DFT results

tetragonal Cr<sub>3</sub>SnN [#115] by r²SCAN → bulk modulus B<sub>0</sub> 116 GPa
orthorhombic WNiBe [#62] by r²SCAN → bulk modulus B<sub>0</sub> 256 GPa
tetragonal K<sub>2</sub>BaFe<sub>6</sub>O<sub>11</sub> [#100] by r²SCAN+U → bulk modulus B<sub>0</sub> 64 GPa
cubic Cu<sub>6</sub>HfO<sub>8</sub> [#225] by r²SCAN+U → bulk modulus B<sub>0</sub> 151 GPa